r2SCAN predicts that NiHf2Sb [P21/m] has a site-projected magnetic moment of Ni of 0.13 μB. r2SCAN predicts that Fe4Co [I4/mmm] has a site-projected magnetic moment of Co of 1.89 μB. r²SCAN+U+rVV10 predicts that NH4VO(PO4)·H2O [P21] has a site-projected magnetic moment of V of 0.72 μB. r²SCAN+rVV10 predicts that Na2CeScSe4 [P2/m] has a site-projected magnetic moment of Ce of 1.00 μB. r2SCAN predicts that FeTa3S6 [P6322] has a site-projected magnetic moment of Fe of 3.20 μB and a site-projected magnetic moment of S of 0.04 μB. r²SCAN+U gives FrVO5P [P212121] a site-projected magnetic moment of V of 0.71 μB. r²SCAN+U predicts that VAgLi2Cl6 [R3] has a site-projected magnetic moment of V of 1.77 μB. r²SCAN+U predicts that MoInF6 [Fm-3m] has a site-projected magnetic moment of Mo of 1.77 μB.